compound, symmetry, theory, result
Cu₂AuSi, "Pmmm, No. 47", r²SCAN, DOS(E_F) (with SOC) 0.31 per eV per atom
MnPd₁₄Bi, "P4/mmm, No. 123", r²SCAN, DOS(E_F) (with SOC) 1.05 per eV per atom
Pt8Zn2Sb, C2/m, r²SCAN, DOS(E_F) (with SOC) 0.64 per eV per atom
AuSi, "C2/m, No. 12", r²SCAN, DOS(E_F) (with SOC) 0.15 per eV per atom
Sc5Ru4Pb, P4/mmm, r²SCAN, DOS(E_F) (with SOC) 0.43 per eV per atom
Ni₇Sn₈, "P2/m, No. 10", r²SCAN, DOS(E_F) (with SOC) 0.35 per eV per atom
YAu₃Si₂, "C2/m, No. 12", r²SCAN, DOS(E_F) (with SOC) 0.33 per eV per atom
Ni₂PdPt, "Cmmm, No. 65", r²SCAN, DOS(E_F) (with SOC) 0.94 per eV per atom
Hg₆As₂Br₂Cl, "P1̄, No. 2", r2SCAN+rVV10, DOS(E_F) (with SOC) 0.10 per eV per atom
LaNiPtAl5, Imm2, r²SCAN, DOS(E_F) (with SOC) 0.29 per eV per atom; atomisation energy per atom including spin-orbit effects 4.74 eV per atom
Li₂PuPd₂P₂, "R3̄m, No. 166", r²SCAN, DOS(E_F) (with SOC) 0.61 per eV per atom
CaMg2Au4Ga, R-3m, r²SCAN, DOS(E_F) (with SOC) 0.33 per eV per atom